{"formula": "3C-SiC", "sg": "F-43m", "case": "Mg on C's site, charge +4, Mg relaxed off the site, like an interstitial beside a vacancy, no free-carrier scattering, 1e20 defects/cm³", "xc": "HSE06 (partly with r2SCAN force constants) + T-matrix and Boltzmann transport", "remark": "the same calculation in r2SCAN missed its lab check on dopants that give free carriers; the defect's scattering is probably a little low; may not be converged in the phonon mesh; from a small supercell, whose images affect the defect strongly", "lattice thermal conductivity at 300 K (with only the defect's force-constant change) [W/(m K)]": 185}